First-principles data

## MoWCo3 (Cc)
PBEsol results
⟨d⟩ from the Mo site to its 6 NNs: 2.488 Å

## BaSe2O (P-42_1m)
HSE06 results
theoretical E_g: 1.0 eV